Calculated properties

a-InGaZnO4 (cooling rate 3 K/ps), O atom (bonded to 2 In and 2 Zn at 2.04 to 2.22 Å), defect-free, quenched sample 3
functional: DFT-r2SCAN
remark: such values missed their lab check; a learned potential made the glass; the sign means little, as η is near 1
¹⁷O quadrupole coupling constant (C_Q): -1.66 MHz
quadrupolar asymmetry parameter ηQ: 0.95